DFT results

When Al₂Fe₃Ga (space group No. 47) is calculated with r2SCAN, the formation enthalpy is -0.16 eV atom⁻¹.

When Cu₂Ge₃Hf₃ (space group No. 63) is calculated with r2SCAN, the formation enthalpy is -0.57 eV atom⁻¹.

We ran r2SCAN on Tb4As3S (space group I4/mmm) and found that its formation enthalpy is -1.98 eV atom⁻¹.

We ran r2SCAN on Cu₂DyGe₂ (space group No. 139) and found that its formation enthalpy is -0.56 eV atom⁻¹.

When BF₃₂H₁₆N₁₅O₄₈Xe₁₆ (space group No. 8) is calculated with r2SCAN+D4, the formation enthalpy is -0.57 eV atom⁻¹.

When Sc6Se2S3 (space group C2/m) is calculated with PBEsol, the formation enthalpy is -1.72 eV atom⁻¹.

We ran r2SCAN on PrMg (space group Pm-3m) and found that its formation enthalpy is -0.13 eV atom⁻¹. As measured, it has a formation enthalpy of -34.3 kJ/mol.

We ran r2SCAN+rVV10 on BiLaSn (space group No. 63) and found that its formation enthalpy is -0.86 eV atom⁻¹.

When B1 zinc(II) oxide is calculated with HSE06, the formation enthalpy is -1.41 eV atom⁻¹. In the lab, ZnO (zincite, P63mc) shows a formation enthalpy of -348 kJ/mol (298 K).

We ran r2SCANh on Cu2ZnSiS4 (space group Pmn21) and found that its formation enthalpy is -0.73 eV atom⁻¹.

We ran r2SCAN on Nd₂O₅Se₂Ti₂ (space group No. 139) and found that its formation enthalpy is -3.07 eV atom⁻¹.

We ran r2SCAN on Ba₃Ir₂LiO₉ (space group No. 194) and found that its formation enthalpy is -2.00 eV atom⁻¹.

We ran r2SCAN+rVV10 on Ge₄LiMg₈ (space group No. 221) and found that its formation enthalpy is -0.28 eV atom⁻¹.

We ran r2SCAN on stannite Cu2CdSnSe4 (space group I-42m) and found that its formation enthalpy is -0.45 eV atom⁻¹.

When In₂Mg₂S₃Se₂ (space group No. 164) is calculated with HSE06, the formation enthalpy is -1.06 eV atom⁻¹.

When Al₁₆Ir₇Ti₆ (space group No. 225) is calculated with r2SCAN, the formation enthalpy is -0.84 eV atom⁻¹.

When BaCuNdTe₃ (space group No. 63) is calculated with r2SCAN, the formation enthalpy is -1.49 eV atom⁻¹.

We ran r2SCAN on Hf₃OZr₆ (space group No. 36) and found that its formation enthalpy is -0.60 eV atom⁻¹.

We ran r2SCAN+rVV10 on Cl₆Li₂Tc (space group No. 148) and found that its formation enthalpy is -1.56 eV atom⁻¹.

We ran r2SCAN on Pb2VO2(SeO3)2Cl (space group P21) and found that its formation enthalpy is -1.47 eV atom⁻¹.

We ran r2SCAN on Hf5Zr3N2 (space group C2/m) and found that its formation enthalpy is -0.84 eV atom⁻¹.

We ran r2SCAN on TbFe4B (space group P6/mmm) and found that its formation enthalpy is -0.17 eV atom⁻¹.

We ran r2SCAN+rVV10 on zirconium tritelluride (ZrTe₃) (space group No. 11) and found that its formation enthalpy is -0.83 eV atom⁻¹.

We ran r2SCAN+rVV10 on K2Pd2Ge (space group R-3m) and found that its formation enthalpy is -0.27 eV atom⁻¹.

We ran r2SCAN on Ba2PtAu (space group Amm2) and found that its formation enthalpy is -0.83 eV atom⁻¹.

When MgHgS2 (space group P-4m2) is calculated with HSE06, the formation enthalpy is -0.91 eV atom⁻¹.

We ran r2SCAN on Cr₃LuMg₂S₈ (space group No. 166) and found that its formation enthalpy is -1.45 eV atom⁻¹.

We ran r2SCAN on C₁₆N₁₆STi₃₂ (space group No. 8) (spin-restricted) and found that its formation enthalpy is -1.41 eV atom⁻¹.

When Sc4CoAs (space group P4/mcc) is calculated with r2SCAN, the formation enthalpy is -0.55 eV atom⁻¹.

When Ge₃Mg₂O₈ (space group No. 12) is calculated with r2SCAN+rVV10, the formation enthalpy is -2.25 eV atom⁻¹.

When CoHf₂N₂ (space group No. 139) is calculated with r2SCAN, the formation enthalpy is -1.55 eV atom⁻¹.

We ran r2SCAN on AsBa₂₄Nb₁₅O₆₄ (space group No. 160) (spin-restricted) and found that its formation enthalpy is -3.12 eV atom⁻¹.